Calculated properties

formula & functional & remark & thermochemical threshold at 0 K [eV] \\
\hline
the gas-phase dissociative electron attachment e⁻ + Hf(CH2Ph)Cl3 → HfCl3 + CH2Ph⁻ & PBE0-D3(BJ)//ωB97X-D3(BJ) & not checked against measurements & 2.11 \\